* Sc4IrCoPt2 in R-3m: GGA-PBEsol volume 16.4 Å³/atom
* monoclinic NaSnF₂Cl in P2₁/m, no. 11: r²SCAN volume 19.0 Å³/atom